Simulation summary

Q: What does PBE give for GaAlSc3N5 (space group Imm2, no. 44) (+1.5% isotropic strain within the (010) plane)?
A: The longest Ga bond length in the first coordination shell is 2.213 Å and the strain perpendicular to the (010) plane is -1.085 %.

Q: What does MACE-MPA-0 (machine-learned potential) give for GaAlNP (space group Pmm2) (-0.5% uniaxial strain along [100])?
A: The elastic strain energy is 0.132 meV per atom and the uniaxial stress (tension positive) is -0.553 GPa.

Q: What does PBEsol give for TaScN2 (space group P63/mmc, no. 194) (under +4.5% shear between [0001] and [1-100])?
A: The mean NN distance is 2.157 Å, the shortest N–X distance (X in the first shell) is 2.146 Å and the longest N bond length in the first coordination shell is 2.253 Å.

Q: What does PBE+D3(BJ) give for MoSSe (space group P63mc, no. 186)?
A: The ρ_calc is 6.221 g/cm³ and the mean NN distance is 2.444 Å.